r2SCAN with a full core hole gives an O atom (neighbours Zn at 1.95 Å (which has 4 O), In at 2.08 Å (5 O), In at 2.13 Å (5 O)) in reduced-density amorphous InGaZnO4 (ρ = 5.24 g cm⁻³) (defect-free, quenched sample 8, 1 eV broadening, energy scale calibrated to ZnO's measured peak) (remark: not checked against measurements; a learned potential made the glass) a peak cross-section of the O K-edge absorption (1st of 3 peaks) of 1.10 Mb, a peak cross-section of the O K-edge absorption (2nd of 3 peaks) of 0.73 Mb and a peak cross-section of the O K-edge absorption (3rd of 3 peaks) of 0.40 Mb.

rev-vdW-DF2 gives NO(ads) → N(ads) + O(ads) on mixed Hf/N-terminated HfN(100) (remark: not checked against measurements) a reaction energy (each species adsorbed separately) of -1.18 eV.

r2SCAN+rVV10 gives the band of the O-H stretch of weakly hydrogen-bonded OH bonded to Si (mixed with the O-H stretch of weakly hydrogen-bonded OH bonded to La and Si; one mode per cell) at the reacting site after the step La-O-H* + Hf(NMe2)4 → La-O-Hf(NMe2)3* + HNMe2 (earlier: LaCp3 binds at O-H and loses Cp as CpH, then H2O replaces the grafted group's Cp with OH, releasing CpH (twice)) on α-cristobalite SiO2(101) with 4.9 single silanols per nm² (1.6 nm² cell) (remark: such values missed their lab check in r2SCAN+rVV10; other bonds also changed, which the equation doesn't show; the product may have lower forms; rough for a hydrogen-bonded group) an anharmonic wavenumber (Morse estimate) of 3492 cm-1.

HSE06 predicts that the Mg-Zr pair (Mg_In–Zr_In) in bixbyite indium oxide (Ia-3) (charge +1, spin 1/2, on the In site with 6 O at a mean 2.18 Å and the In site with 6 O at a mean 2.19 Å, about C1 symmetry, nucleus: Mg with 6 O at 2.12 to 2.20 Å, part of the defect, 2.19 Å from the atom with the most spin) has a quadrupole coupling eQVzz/h of ²⁵Mg of 6.19 MHz, a field-gradient asymmetry η of 0.18, a net spin on the atom (in its Voronoi cell) of -0.005 electrons, a net s spin on the atom (in its PAW sphere) of -0.001 electrons and a net p spin on the atom (in its PAW sphere) of -0.001 electrons.

r²SCAN predicts that interstitial Pt in diamond cubic Si (Fd-3m) (net spin 1 μB at charge +1 and 0 μB at charge 0) (remark: one charge would lose its carrier to a band; depends on the cell's size; from an extrapolated curve; such barriers missed their lab check, and real ones can be far lower) has a classical capture barrier from the configuration-coordinate curves (hole capture at charge 0) of 0.08 eV.

r²SCAN predicts that B on Ga's site next to interstitial H in zinc-blende GaAs (F-43m) (charge +1, Cs symmetry, local vibrational mode: the 5th highest of 6, shared by the defect's B and H) (remark: the structure may be metastable in r2SCAN) has an isotope shift of the harmonic wavenumber (D in place of the defect's H) of -84.2 cm-1, a harmonic H/D wavenumber ratio (D in place of the defect's H) of 1.218 and an isotope shift of the harmonic wavenumber (¹⁰B in place of ¹¹B at the defect's B) of 13.4 cm-1.

HSE06 predicts that the C-H pair (C_B–H_i) in zinc-blende boron nitride (charge -1, spin 1/2, about Cs symmetry, nucleus: N with 1 C at 1.44 Å and 3 B at 1.53 to 1.61 Å, 1.44 Å from the atom with the most spin, mean of 2 alike) (remark: this charge is never the stable one) has a principal ¹⁴N hyperfine value (smallest in size) of 7.22 MHz, a principal ¹⁴N hyperfine value (middle in size) of 7.47 MHz, a principal ¹⁴N hyperfine value (largest in size) of 12.7 MHz and a core-polarization part of the isotropic ¹⁴N hyperfine coupling of -0.67 MHz.

RPBE at r2SCAN's lattice predicts that the B-H pair (B_In–H_i) in cubic indium phosphide (F-43m) (charge +1, C3v symmetry, local vibrational mode: the 3rd highest of 10, a bend or wag of H across its bond to P, 2-fold degenerate) has a harmonic wavenumber (64-site cell, one k-point) of 565 cm-1.

r2SCAN+rVV10 gives the reaction Cl* → Cl(g) (desorption of a radical) at a surface As atom on β2(2×4) reconstruction of otherwise bare InAs(001) (a neighbouring As bears nothing, the dimer is a top one, 2.96 nm² cell) (remark: not checked against measurements) a desorption energy of 2.05 eV.

detailed balance with unit sticking on optB88-vdW//rev-vdW-DF2 predicts that Al(CH3)F2(ads) on Rh(100) (remark: the same calculation in rev-vdW-DF2 missed its lab check on binding energies; some starts fell apart, so it may be short-lived) has a log10 of the desorption rate constant in s⁻¹ (200 °C) of 3.1, a log10 of the desorption rate constant in s⁻¹ (300 °C) of 5.4 and a log10 of the desorption rate constant in s⁻¹ (400 °C) of 6.9.

HSE06 on r2SCAN geometries predicts that an O atom (bonded to 2 Ga and 1 Zn; to 1 In, 2 Ga and 1 Zn without the defect; 2.57 Å from the defect) at interstitial H (charge -1; as a hydroxyl; nearest metals Zn at 2.4 Å, Ga at 2.4 Å, Ga at 2.5 Å, Ga at 2.7 Å and In at 2.9 Å) in amorphous multicomponent oxide with In, Ga and Zn cations in a mole ratio of 3:2:1 (remark: such values missed their lab check; a learned potential made the glass; metals trap two of the electrons, and in HSE06 such forms are almost never as stable as charge +1; includes a lasting rearrangement of the glass) has a quadrupole coupling C_Q of ¹⁷O of 4.33 MHz.

r2SCAN+rVV10 gives the etch step (*GeH)(*Si)2Si(OH) + HBr(g) → (*Si)2SiBr(OH) + *GeH2 (HBr breaking the Si-Ge dimer bond) on OH/H-terminated Si0.5Ge0.5(100) (OH on dimer Si, H on dimer Ge, on alternate sides of the row) (at a site where one Si atom starts bonded to O at 1.66, Si at 2.35, Si at 2.37, Ge at 2.47 Å, 1.22 nm² cell) (remark: one random arrangement of the alloy) a zero-point correction to the reaction energy (from the separated reactants to the product) of 0.07 eV.